Simulation summary

Compound, Symmetry, Theory, Formation energy referenced to the Cm phases of InGa4P4Sb and InGa4N4Sb [meV/atom]
InGa4P2N2Sb, "Cm, monoclinic", PBEsol, 42.39